1. Gd3O2F4 (I4/mmm, no. 139): r2SCAN elastic constant C13 102.3 GPa, elastic constant C33 295.7 GPa, elastic constant C44 79.04 GPa, largest spin moment on one atom 7.133 μB, Poisson's ratio (Hill average) 0.280, longitudinal speed of sound in a polycrystal 5.281 km/s
2. SrCaNI (R-3m, no. 166): BEEF-vdW elastic constant C13 18.81 GPa, elastic constant C33 83.23 GPa, elastic constant C44 22.65 GPa, Poisson's ratio (Hill average) 0.252, longitudinal speed of sound in a polycrystal 4.257 km/s, transverse speed of sound in a polycrystal 2.451 km/s
3. Fe5Mn3 (I4/mmm, no. 139): r2SCAN elastic constant C13 118.4 GPa, elastic constant C33 211.6 GPa, elastic constant C44 133.9 GPa, largest spin moment on one atom 3.183 μB, Poisson's ratio (Hill average) 0.256, longitudinal speed of sound in a polycrystal 5.894 km/s
4. MgHgCdS3 (P3m1, no. 156): PBEsol elastic constant C13 42.13 GPa, elastic constant C33 91.58 GPa, elastic constant C44 14.60 GPa, Poisson's ratio (Hill average) 0.370, longitudinal speed of sound in a polycrystal 4.078 km/s, transverse speed of sound in a polycrystal 1.850 km/s
5. LiYbTe2 (R-3m, no. 166): HSE06 elastic constant C13 22.37 GPa, elastic constant C33 58.21 GPa, elastic constant C44 17.11 GPa, Poisson's ratio (Hill average) 0.257, longitudinal speed of sound in a polycrystal 3.193 km/s, transverse speed of sound in a polycrystal 1.825 km/s
6. Nb3Fe2Au (P4/mmm, no. 123): PBEsol elastic constant C13 178.0 GPa, elastic constant C33 304.7 GPa, elastic constant C44 81.70 GPa, largest spin moment on one atom 0.256 μB, Poisson's ratio (Hill average) 0.357, longitudinal speed of sound in a polycrystal 5.269 km/s
7. CrRh6Ag (P4/mmm, no. 123): r2SCAN elastic constant C13 165.4 GPa, elastic constant C33 337.6 GPa, elastic constant C44 137.8 GPa, largest spin moment on one atom 2.551 μB, Poisson's ratio (Hill average) 0.280, longitudinal speed of sound in a polycrystal 5.744 km/s
8. InGa2Al3P6 (R3, no. 146): r2SCAN elastic constant C13 39.51 GPa, elastic constant C33 181.6 GPa, elastic constant C44 40.43 GPa, Poisson's ratio (Hill average) 0.259, Vickers hardness (empirical estimate) 7.457 GPa, longitudinal speed of sound in a polycrystal 6.674 km/s
9. KIrS2 (P63/mmc, no. 194): r2SCAN elastic constant C13 42.68 GPa, elastic constant C33 92.73 GPa, elastic constant C44 33.76 GPa, Poisson's ratio (Hill average) 0.269, longitudinal speed of sound in a polycrystal 4.673 km/s, transverse speed of sound in a polycrystal 2.627 km/s
10. VIr2Zn (P4/mmm, no. 123): PBEsol elastic constant C13 217.1 GPa, elastic constant C33 293.1 GPa, elastic constant C44 137.3 GPa, Poisson's ratio (Hill average) 0.321, longitudinal speed of sound in a polycrystal 5.039 km/s, transverse speed of sound in a polycrystal 2.588 km/s
11. FrAg3S2 (P-3m1, no. 164): PBEsol elastic constant C13 9.37 GPa, elastic constant C33 10.10 GPa, elastic constant C44 9.52 GPa, Poisson's ratio (Hill average) 0.257, longitudinal speed of sound in a polycrystal 2.048 km/s, transverse speed of sound in a polycrystal 1.171 km/s
12. Mg2In2S3Te2 (P-3m1, no. 164): rev-vdW-DF2 elastic constant C13 13.25 GPa, elastic constant C33 50.05 GPa, elastic constant C44 12.56 GPa, Poisson's ratio (Hill average) 0.279
13. SrLa2SnO6 (R-3, no. 148): PBEsol elastic constant C13 39.38 GPa, elastic constant C33 137.9 GPa, elastic constant C44 38.20 GPa, Poisson's ratio (Hill average) 0.284, longitudinal speed of sound in a polycrystal 5.059 km/s, transverse speed of sound in a polycrystal 2.777 km/s
14. AuBiO2 (P63/mmc): PBEsol elastic constant C13 99.91 GPa, elastic constant C33 205.8 GPa, elastic constant C44 3.61 GPa, median energy of the optical transitions 4.918 eV, Poisson's ratio (Hill average) 0.437
15. AuPb (P63/mmc, no. 194): HISS+SOC elastic constant C13 54.02 GPa, elastic constant C33 137.2 GPa, elastic constant C44 22.40 GPa, Poisson's ratio (Hill average) 0.386, longitudinal speed of sound in a polycrystal 2.643 km/s, transverse speed of sound in a polycrystal 1.138 km/s
16. HfGaS2 (R-3m, no. 166): PBEsol elastic constant C13 6.34 GPa, elastic constant C33 101.0 GPa, elastic constant C44 2.32 GPa, Poisson's ratio (Hill average) 0.333
17. La2FeIr4Sn3 (P-4m2): PBEsol elastic constant C13 125.0 GPa, elastic constant C33 203.9 GPa, elastic constant C44 37.53 GPa, largest spin moment on one atom 2.796 μB, Poisson's ratio (Hill average) 0.379, longitudinal speed of sound in a polycrystal 4.031 km/s
18. Ni5Pd (P4/mmm): PBEsol elastic constant C13 185.0 GPa, elastic constant C33 284.6 GPa, elastic constant C44 136.3 GPa, largest spin moment on one atom 0.697 μB, Poisson's ratio (Hill average) 0.310, longitudinal speed of sound in a polycrystal 5.955 km/s
19. TaMnPd6 (P4/mmm, no. 123): PBEsol elastic constant C13 158.1 GPa, elastic constant C33 281.2 GPa, elastic constant C44 119.5 GPa, largest spin moment on one atom 3.951 μB, magnetocrystalline anisotropy (positive for an easy axis) 0.004 meV/atom, magnetocrystalline anisotropy per volume (positive for an easy axis) 0.044 MJ/m³
20. EuCu4P3 (P4/mmm, no. 123): r2SCAN elastic constant C13 81.72 GPa, elastic constant C33 174.0 GPa, elastic constant C44 68.80 GPa, largest spin moment on one atom 6.760 μB, Poisson's ratio (Hill average) 0.279, longitudinal speed of sound in a polycrystal 5.201 km/s
21. MgCu2SnTe4 (I-42m, no. 121): r2SCAN elastic constant C13 39.27 GPa, elastic constant C33 67.00 GPa, elastic constant C44 26.19 GPa, Poisson's ratio (Hill average) 0.318, longitudinal speed of sound in a polycrystal 3.701 km/s, transverse speed of sound in a polycrystal 1.911 km/s
22. CoCuIn (I4mm): HSE06 elastic constant C13 125.7 GPa, elastic constant C33 163.8 GPa, elastic constant C44 74.29 GPa, Poisson's ratio (Hill average) 0.338, longitudinal speed of sound in a polycrystal 4.639 km/s, transverse speed of sound in a polycrystal 2.294 km/s
23. VNi6Ge6 (P6/mmm, no. 191), on the lattice of HfNi6Ge6: r2SCAN elastic constant C13 93.54 GPa, elastic constant C33 326.8 GPa, elastic constant C44 68.12 GPa, largest spin moment on one atom 2.177 μB, Poisson's ratio (Hill average) 0.290, longitudinal speed of sound in a polycrystal 5.386 km/s
24. ScCu2TaO6 (R3, no. 146): PBEsol (remark: doubtful) elastic constant C13 138.9 GPa, elastic constant C33 259.9 GPa, elastic constant C44 29.92 GPa, largest spin moment on one atom 0.626 μB, Poisson's ratio (Hill average) 0.416, longitudinal speed of sound in a polycrystal 5.756 km/s